Crystal  Space group  Theory  Reflectance at a wavelength of 450 nm [%]  Reflectance at a wavelength of 550 nm [%]  Reflectance at a wavelength of 633 nm [%]  Reflectance at a wavelength of 650 nm [%]
Ca2 Pd2 Sc1  P4/mbm  r2SCAN  47  49  56  57
ZrAgSn  Pnma  r2SCAN  47  46  47  48
Hf1 In3 Zr2  Cmmm  r2SCAN  45  46  49  49
cubic GeS  Fm-3m  r2SCAN  70  62  60  60
Ir1 Ru2 V1  P1  r2SCAN  70  68  66  66
ThRe4Si2  Pnnm  r2SCAN  53  50  49  50
Sc1 Sn2 Zn1  P4/mmm  r2SCAN  61  65  69  69
Ge1 N1 Ti2  P6_3/mmc  r2SCAN  50  55  52  52
Rh5ZnB2  Immm  r2SCAN  58  61  63  62
Ca1 Sc3 Se4  Cmmm  r2SCAN  11  6  39  44
Be2 Pd3 Sr1  P6/mmm  r2SCAN  59  60  59  59
La3 Ni2 Si3  Cmcm  r2SCAN  44  45  46  47
MgPd2Ga4  P42/mnm  r2SCAN  66  68  67  66
Fe7 Ga1 N2  Fm-3m  r2SCAN  45  49  47  49
B1 Ba2 Pt6 Si1  R-3m  r2SCAN  49  51  50  51
Al2 Co9 Ta1  P4/mmm  r2SCAN  54  54  58  58